We ran HSE on C_i in GaAs (gallium monoarsenide) (charge 0, spin 1, about Cs symmetry, nucleus: As with 4 Ga at 2.42 to 2.46 Å, 4.91 Å from the atom with the most spin, mean of 2 alike) (remark: the isotropic part lacks core polarization; in a test radical the isotropic part was over 25% off the all-electron value) and found that its ⁷⁵As A-tensor principal value closest to zero is 25.8 MHz, its ⁷⁵As principal hyperfine coupling constant of intermediate magnitude is 26.9 MHz and its largest-magnitude principal value of the ⁷⁵As hyperfine tensor is 39.9 MHz.